DFT results

LDA run on monoclinic WMo3Te4SSe3 (#6) (remark: doubtful: it includes the strain energy of another functional's geometry) finished: ΔE_mix vs. Pm WMo3S5Se3 and Pm WMo3Te5Se3 = 6.721 meV atom⁻¹